Simulation summary

* GaAlIn2PAs3 (space group Pmm2): SevenNet-l3i5+D3(BJ) (machine-learned potential) ΔH<sub>mix</sub> relative to GaAl<sub>3</sub>PAs<sub>3</sub> (Pmm2) and GaIn<sub>3</sub>PAs<sub>3</sub> (Pmm2) 4.307 meV atom⁻¹
* GaAl<sub>2</sub>InPAs<sub>3</sub> (space group Pm): HISS ΔH<sub>mix</sub> relative to GaAl<sub>3</sub>PAs<sub>3</sub> (Pmm2) and GaIn<sub>3</sub>PAs<sub>3</sub> (Pmm2) 6.266 meV atom⁻¹